Compound & Symmetry & Case & Functional & Result \\
\hline
Mg2Ga2O5 & Pbam & - & r2SCAN meta-GGA & calculated least direct gap 4.05 eV \\
Bi3Ni3O11(100) surface & Pn-3 & - & r2SCAN meta-GGA & surface energy 0.91 J/m² \\
CoZn & P4/nmm & - & r2SCAN meta-GGA & calculated band gap 0.00 eV \\
ScSiS3 & R-3 & - & r2SCAN+rVV10 & density 2.65 g/cm³; cohesive energy 5.06 eV/atom \\
Zr4IrSi4 & C2/m & compare: mixture & LDA against the same mixture relaxed again & energy in LDA above the mixture of its competing phases 8 meV per atom \\
Al2NbVTe6 & P1 & - & r2SCAN+rVV10 & formation energy -0.50 eV per atom \\
BiInSe2 & C2/m & (111) surface & r2SCAN+rVV10 & surface energy 0.35 J/m² \\
Li2IrTeSe5 & P21 & - & r2SCAN meta-GGA & formation energy -0.56 eV per atom \\